Computed values

## tetragonal Y8Si5C (space group I-4)
PET-OMat-S (machine-learned potential) results
lowest optical phonon at the zone centre (negative if imaginary): -41.81 cm⁻¹

## rhombohedral TeSe2 (space group R-3m), +1% (0001) biaxial strain
vdW-DF-C09 results
calculated band gap: 0.00 eV